compound; space group; method; R at λ = 450 nm [%]; R at λ = 550 nm [%]; R at λ = 633 nm [%]; R at λ = 650 nm [%]
tetragonal AgAu6Zn4; I-42m; r2SCAN; 78; 82; 82; 82
Au2NiAl; P4mm; r2SCAN; 50; 59; 66; 68
monoclinic Nb4Pt; C2/m; r2SCAN; 59; 64; 67; 67
C15 Co2Sc; -; r2SCAN; 59; 57; 62; 63
tetragonal AlIr5Mg2Si2; P4/mbm; r2SCAN; 43; 53; 55; 56
orthorhombic GePtTe; Pmn2_1; r2SCAN; 55; 51; 54; 54
orthorhombic H6Ni2ScTi; Amm2; r2SCAN; 45; 42; 40; 41
monoclinic Mg3Rh2Zn4; C2/m; r2SCAN; 51; 50; 54; 54
orthorhombic AlCo2; Cmmm; r2SCAN; 49; 50; 59; 61
YZr2Al6; P6/mmm; r2SCAN; 47; 48; 50; 50
hexagonal Ca3Ga3PdSi2; P-62m; r2SCAN; 54; 58; 54; 53
Mg4PdAg; P4/mmm; r2SCAN; 72; 69; 64; 63
monoclinic ordered NiGe0.75Si0.25; Pm; r2SCAN; 48; 55; 55; 55
orthorhombic MoNi3P2; Pmc2_1; r2SCAN; 49; 49; 51; 51
YZnGa; P-6m2; r2SCAN; 41; 41; 53; 56
MnFeZnGa; I-4m2; r2SCAN; 51; 52; 52; 53